Calculated properties

PET-OMAD-S (machine-learned potential) gives AgCu2Sn in Pmn2_1, orthorhombic ((001) in-plane biaxial strain of +1%) an energy relative to the unstrained cell of 1.312 meV/atom and a mean in-plane stress, positive in tension of 1.439 GPa.
PET-OMAD-S (machine-learned potential) predicts that CsGeI2Br in Pmmm, orthorhombic ((001) in-plane biaxial strain of -1%) has an energy relative to the unstrained cell of 1.005 meV/atom and a mean in-plane stress, positive in tension of -0.440 GPa.
GGA-PBE gives SrLuCuS3 in Cmcm (+3% biaxial strain in the (001) plane) an energy relative to the unstrained cell of 14.46 meV/atom and a mean in-plane stress, positive in tension of 3.561 GPa.
MACE-MPA-0 (machine-learned potential) gives Ba2SrTi3O9 in P4mm (+3% biaxial strain in the (100) plane) an energy relative to the unstrained cell of 11.87 meV/atom and a mean in-plane stress, positive in tension of 4.430 GPa.
GGA-PBEsol predicts that magnesium metastannate (MgSnO3) in R3c, rhombohedral ([0001] axis strained uniaxially by -1%) has an energy relative to the unstrained cell of 0.829 meV/atom and a uniaxial stress, positive in tension of -2.116 GPa.
r²SCAN predicts that a sheet of HfS2 (-1.5% biaxial strain in its plane) has an energy relative to the unstrained cell of 6.838 meV/atom and a mean in-plane stress, positive in tension of -1.674 N/m.
GGA-PBE gives CdZn3S4 in P3m1 (+1.5% biaxial strain in the (10-10) plane) an energy relative to the unstrained cell of 3.418 meV/atom and a mean in-plane stress, positive in tension of 1.676 GPa.
MS2 predicts that sodium lanthanum titanate (NaLaTi2O6) in I-42m, tetragonal ((001) in-plane biaxial strain of -2.4%) has an energy relative to the unstrained cell of 15.10 meV/atom and a mean in-plane stress, positive in tension of -8.832 GPa.
PET-OMAD-S (machine-learned potential) gives a two-dimensional (2D) nanosheet of LuLaTe6 (-1.2% in-plane biaxial strain) an energy relative to the unstrained cell of 3.794 meV/atom and a mean in-plane stress, positive in tension of -2.247 N/m.
MACE-MPA-0+D3(BJ) (machine-learned potential) gives rock salt scandium(III) nitride ([001] axis strained uniaxially by +2%) an energy relative to the unstrained cell of 5.114 meV/atom and a uniaxial stress, positive in tension of 7.054 GPa.
PET-OMAD-S (machine-learned potential) predicts that ordered AlAs0.5Sb0.5 in R3m, rhombohedral ((11-20) in-plane biaxial strain of -1%) has an energy relative to the unstrained cell of 1.820 meV/atom and a mean in-plane stress, positive in tension of -1.151 GPa.
PBE+D3(BJ) gives ordered W0.25Mo0.75SSe in P3m1, trigonal ([11-20]–[1-100] shear strain: +1.8%) an energy relative to the unstrained cell of 1.546 meV/atom and a shear stress of 1.499 GPa.
PET-OMAD-S (machine-learned potential) gives ordered PdGe0.5Si0.5 in Pmn2_1, orthorhombic ((010) in-plane biaxial strain of -1%) an energy relative to the unstrained cell of 1.626 meV/atom and a mean in-plane stress, positive in tension of -1.753 GPa.
PBE+D3(BJ) gives ordered In0.5Ga0.5Se in R3m, rhombohedral ([11-20] axis strained uniaxially by +1.2%) an energy relative to the unstrained cell of 0.694 meV/atom and a uniaxial stress, positive in tension of 0.764 GPa.
r²SCAN gives α-titanium aluminium carbide 312 ((0001) in-plane biaxial strain of -1%) an energy relative to the unstrained cell of 3.498 meV/atom and a mean in-plane stress, positive in tension of -4.390 GPa.
PET-OMAD-S (machine-learned potential) gives a two-dimensional (2D) nanosheet of niobium(IV) oxide (NbO2) (+0.8% uniaxial strain along the shortest lattice vector) an energy relative to the unstrained cell of 0.552 meV/atom and a uniaxial stress, positive in tension of 0.938 N/m.